At the PBEsol level, the (001) surface of BiGaO3 (P21/c) (7.5 Å film) shows a surface formation energy of 0.4 J m⁻².